Cu₄Co (space group C2/m) by MEAM (force field) (remark: without LO-TO splitting) -> highest optical phonon frequency at Γ 240 cm⁻¹
CuFeCl4 (space group C2/m), sheet, 1 layer by LDA -> electronic density of states near the Fermi level (within about 0.2 eV) 0.599 states/eV per atom, DOS spin polarization near EF -86.08 %, maximum atom-resolved spin moment 3.574 Bohr magnetons